{"formula": "MgGa3", "sg": "#221", "case": "substitutional Pb on the Ga site, 1 of 24 replaced", "xc": "hybrid DFT (HSE06)", "remark": "doubtful: the cells may differ in a second way, such as a distortion that only some of them made, so their differences needn't come from the stated change", "energy of substitution [eV]": 0.34}
{"formula": "Th2S2SeH2", "sg": "#166", "case": "atomically thin sheet, thickness of 2 layers", "xc": "TASK", "remark": "doubtful", "harmonic mean of the directional hole effective masses [m0]": 1.054}
{"formula": "Y4CTe2", "sg": "#12", "case": "(001) face, 14.6 Å thick", "xc": "DFT (r2SCAN)", "surface energy σ [J m-2]": 0.54}
{"formula": "Sr2Sc2O5", "sg": "C2/m", "xc": "SevenNet-l3i5+D3(BJ) (machine-learned potential)", "mean atomic volume [Å3/atom]": 14.7}
{"formula": "Pb8S4TeSe3", "case": "sheet", "xc": "HSE06@PBE", "remark": "doubtful", "EA [eV]": 2.78}
{"formula": "ZrPdSi", "sg": "#157", "xc": "DFT (r2SCAN)", "electronic DOS in a window of about ±0.4 eV centered on the Fermi energy [states/eV per atom]": 0.454}
{"formula": "Ag2SiTe3", "sg": "#44", "case": "(010) face, 19.4 Å thick", "xc": "DFT (r2SCAN)", "average distance from each atom to its closest neighbor [Å]": 2.596, "geometric slab thickness excluding atomic radii [Å]": 17.45, "separation of the closest pair of atoms [Å]": 2.458}
{"formula": "LaCu2P2", "sg": "I4/mmm", "case": "(101) surface, 11.0 Å film", "xc": "hybrid DFT (HSE06)", "remark": "doubtful: it includes the strain energy of another functional's geometry", "surface energy σ [J m-2]": 1.01}
{"formula": "TaAu2Cu", "sg": "#123", "xc": "BLYP", "remark": "doubtful: it includes the strain energy of another functional's geometry", "E_form [eV atom⁻¹]": 0.05}
{"formula": "Mn4AuSiC2", "sg": "#187", "xc": "DFT (r2SCAN)", "electronic DOS in a window of about ±0.4 eV centered on the Fermi energy [states/eV per atom]": 0.426, "spin polarisation near the Fermi level [%]": -37.27, "maximum site-projected spin moment [μB]": 2.672}
{"formula": "ordered CdS0.75Se0.25", "sg": "#47", "xc": "HSE03", "mean atomic volume [Å3/atom]": 21.1}
{"formula": "manganese dioxide", "sg": "#58", "case": "neutral interstitial O, supercell size: 24 atoms", "xc": "DFT (PBEsol)", "largest host-atom relaxation distance [Å]": 0.571}
{"formula": "Zn8Te3Se5", "sg": "Cm", "xc": "HSE06+D3", "average nearest-neighbor distance around Te (CN = 4) [Å]": 2.673, "average nearest-neighbor distance around Se (CN = 4) [Å]": 2.501}
{"formula": "Sb2Se", "sg": "#164", "case": "substitutional Pb on the Sb site (site 3 of 3), 1 of 24 replaced", "xc": "r2SCAN+D3(BJ)", "remark": "doubtful", "c lattice constant [Å]": 17.21}
{"formula": "Lu3Al5O12", "sg": "Ia-3d", "xc": "hybrid DFT (HSE06)", "E_form [eV atom⁻¹]": -3.40}
{"formula": "sodium tetrathiotantalate", "sg": "#121", "case": "(100) face, 15.4 Å thick", "xc": "DFT (r2SCAN)", "IP [eV]": 5.65}